## WMoPt$_2$ in I4/mmm
DFT (r2SCAN) results
phonon-limited in-plane resistivity ρ$_{ab}$ at room temperature: 32.27 μΩ·cm
phonon contribution to the c-axis resistivity at room temperature: 23.88 μΩ·cm
dimensionless electron–phonon coupling λ$_{el}$-ph: 0.636
300 K electron mean free path: 4.605 nm

## MoCoSi in P$\bar{6}$2m, in the unit cell of TiCoSi
DFT (r2SCAN) results
remark: doubtful
phonon-limited in-plane resistivity ρ$_{ab}$ at room temperature: 127.0 μΩ·cm
phonon contribution to the c-axis resistivity at room temperature: 139.4 μΩ·cm
dimensionless electron–phonon coupling λ$_{el}$-ph: 0.311
300 K electron mean free path: 2.037 nm

## AgZr$_6$Sn in P$\bar{6}$m2
DFT (r2SCAN) results
phonon-limited in-plane resistivity ρ$_{ab}$ at room temperature: 132.9 μΩ·cm
phonon contribution to the c-axis resistivity at room temperature: 198.2 μΩ·cm
dimensionless electron–phonon coupling λ$_{el}$-ph: 0.710
300 K electron mean free path: 1.510 nm

## Pd in R-3m
DFT (PBEsol) results
phonon-limited in-plane resistivity ρ$_{ab}$ at room temperature: 13.00 μΩ·cm
phonon contribution to the c-axis resistivity at room temperature: 21.77 μΩ·cm
dimensionless electron–phonon coupling λ$_{el}$-ph: 0.424
300 K electron mean free path: 4.665 nm
experiment: Pd (Fm-3m): resistivity 11 μΩ cm (bulk); Pd (fcc, Fm-3m): resistivity 10.8 μΩ cm (273 K)

## Y$_3$C$_2$ in P$\bar{3}$m1
DFT (PBEsol) results
phonon-limited in-plane resistivity ρ$_{ab}$ at room temperature: 33.85 μΩ·cm
phonon contribution to the c-axis resistivity at room temperature: 212.3 μΩ·cm
dimensionless electron–phonon coupling λ$_{el}$-ph: 0.226
300 K electron mean free path: 7.222 nm

## BaAgCu in P-6m2
DFT (r2SCAN) results
phonon-limited in-plane resistivity ρ$_{ab}$ at room temperature: 12.34 μΩ·cm
phonon contribution to the c-axis resistivity at room temperature: 21.54 μΩ·cm
dimensionless electron–phonon coupling λ$_{el}$-ph: 0.207
300 K electron mean free path: 15.63 nm

## Sc$_6$Ga$_2$N in Fm$\bar{3}$m, +1% biaxial strain parallel to (001), zero out-of-plane strain
DFT (r2SCAN) results
phonon-limited in-plane resistivity ρ$_{ab}$ at room temperature: 79.01 μΩ·cm
phonon contribution to the c-axis resistivity at room temperature: 78.86 μΩ·cm
dimensionless electron–phonon coupling λ$_{el}$-ph: 0.489
300 K electron mean free path: 2.623 nm

## Ta$_4$Nb$_5$ in P$\bar{3}$m1
DFT (r2SCAN) results
phonon-limited in-plane resistivity ρ$_{ab}$ at room temperature: 23.65 μΩ·cm
phonon contribution to the c-axis resistivity at room temperature: 23.82 μΩ·cm
dimensionless electron–phonon coupling λ$_{el}$-ph: 1.231
300 K electron mean free path: 2.373 nm

## Mo$_3$Cu$_2$Al$_3$ in P3m1
DFT (r2SCAN) results
phonon-limited in-plane resistivity ρ$_{ab}$ at room temperature: 64.83 μΩ·cm
phonon contribution to the c-axis resistivity at room temperature: 170.2 μΩ·cm
dimensionless electron–phonon coupling λ$_{el}$-ph: 0.540
300 K electron mean free path: 3.009 nm

## AlZr$_3$Ti$_2$ in P4/mmm
DFT (r2SCAN) results
remark: doubtful
phonon-limited in-plane resistivity ρ$_{ab}$ at room temperature: 81.15 μΩ·cm
phonon contribution to the c-axis resistivity at room temperature: 136.5 μΩ·cm
dimensionless electron–phonon coupling λ$_{el}$-ph: 1.438
300 K electron mean free path: 1.273 nm

## Hf$_2$Al in P6$_3$/mmc, in the unit cell of Nb$_2$Al
DFT (PBEsol) results
phonon-limited in-plane resistivity ρ$_{ab}$ at room temperature: 42.16 μΩ·cm
phonon contribution to the c-axis resistivity at room temperature: 24.72 μΩ·cm
dimensionless electron–phonon coupling λ$_{el}$-ph: 0.623
300 K electron mean free path: 3.322 nm

## Mo$_4$ZnC$_2$P in P$\bar{6}$m2, in the unit cell of Nb$_4$ZnC$_2$P
DFT (r2SCAN) results
remark: doubtful
phonon-limited in-plane resistivity ρ$_{ab}$ at room temperature: 77.44 μΩ·cm
phonon contribution to the c-axis resistivity at room temperature: 305.2 μΩ·cm
dimensionless electron–phonon coupling λ$_{el}$-ph: 1.122
300 K electron mean free path: 1.461 nm

## ScPt$_2$Al in P6$_3$/mmc
DFT (r2SCAN) results
phonon-limited in-plane resistivity ρ$_{ab}$ at room temperature: 21.96 μΩ·cm
phonon contribution to the c-axis resistivity at room temperature: 38.26 μΩ·cm
dimensionless electron–phonon coupling λ$_{el}$-ph: 0.540
300 K electron mean free path: 5.833 nm

## MgLaCu$_2$ in R$\bar{3}$m
DFT (PBEsol) results
phonon-limited in-plane resistivity ρ$_{ab}$ at room temperature: 18.75 μΩ·cm
phonon contribution to the c-axis resistivity at room temperature: 53.70 μΩ·cm
dimensionless electron–phonon coupling λ$_{el}$-ph: 0.462
300 K electron mean free path: 5.250 nm

## Rh$_3$In$_2$S$_2$ shandite
DFT (r2SCAN) results
phonon-limited in-plane resistivity ρ$_{ab}$ at room temperature: 62.66 μΩ·cm
phonon contribution to the c-axis resistivity at room temperature: 55.92 μΩ·cm
dimensionless electron–phonon coupling λ$_{el}$-ph: 0.454
300 K electron mean free path: 3.691 nm

## Mo4SnGeC2 in P-6m2
DFT (r2SCAN) results
phonon-limited in-plane resistivity ρ$_{ab}$ at room temperature: 39.42 μΩ·cm
phonon contribution to the c-axis resistivity at room temperature: 88.80 μΩ·cm
dimensionless electron–phonon coupling λ$_{el}$-ph: 0.888
300 K electron mean free path: 2.369 nm

## MgYAu2Zn2 in P-3m1
DFT (r2SCAN) results
phonon-limited in-plane resistivity ρ$_{ab}$ at room temperature: 14.97 μΩ·cm
dimensionless electron–phonon coupling λ$_{el}$-ph: 0.506
300 K electron mean free path: 7.103 nm

## CaPd$_2$PSb in I4mm
DFT (r2SCAN) results
phonon-limited in-plane resistivity ρ$_{ab}$ at room temperature: 35.82 μΩ·cm
phonon contribution to the c-axis resistivity at room temperature: 17.81 μΩ·cm
dimensionless electron–phonon coupling λ$_{el}$-ph: 0.521
300 K electron mean free path: 5.996 nm

## Zr$_2$V$_2$W$_3$ in R$\bar{3}$m
DFT (r2SCAN) results
phonon-limited in-plane resistivity ρ$_{ab}$ at room temperature: 43.74 μΩ·cm
phonon contribution to the c-axis resistivity at room temperature: 38.41 μΩ·cm
dimensionless electron–phonon coupling λ$_{el}$-ph: 0.765
300 K electron mean free path: 2.627 nm

## WCo in P4/mmm
DFT (PBEsol) results
phonon-limited in-plane resistivity ρ$_{ab}$ at room temperature: 7.163 μΩ·cm
phonon contribution to the c-axis resistivity at room temperature: 7.756 μΩ·cm
dimensionless electron–phonon coupling λ$_{el}$-ph: 0.266
300 K electron mean free path: 11.60 nm

## Sc$_2$CS in P6$_3$/mmc
DFT (PBEsol) results
remark: doubtful
phonon-limited in-plane resistivity ρ$_{ab}$ at room temperature: 53.23 μΩ·cm
phonon contribution to the c-axis resistivity at room temperature: 104.1 μΩ·cm
dimensionless electron–phonon coupling λ$_{el}$-ph: 0.149
300 K electron mean free path: 14.80 nm

## Sc2AsTe in R-3m
DFT (r2SCAN) results
phonon-limited in-plane resistivity ρ$_{ab}$ at room temperature: 19.89 μΩ·cm
phonon contribution to the c-axis resistivity at room temperature: 47.18 μΩ·cm
dimensionless electron–phonon coupling λ$_{el}$-ph: 0.258
300 K electron mean free path: 7.664 nm

## NiAu$_3$ in I4/mmm
DFT (PBEsol) results
phonon-limited in-plane resistivity ρ$_{ab}$ at room temperature: 2.802 μΩ·cm
phonon contribution to the c-axis resistivity at room temperature: 2.373 μΩ·cm
dimensionless electron–phonon coupling λ$_{el}$-ph: 0.097
300 K electron mean free path: 35.77 nm

## BaCa3Al8 in P3m1
DFT (r2SCAN) results
phonon-limited in-plane resistivity ρ$_{ab}$ at room temperature: 25.00 μΩ·cm
phonon contribution to the c-axis resistivity at room temperature: 42.61 μΩ·cm
dimensionless electron–phonon coupling λ$_{el}$-ph: 0.459
300 K electron mean free path: 6.481 nm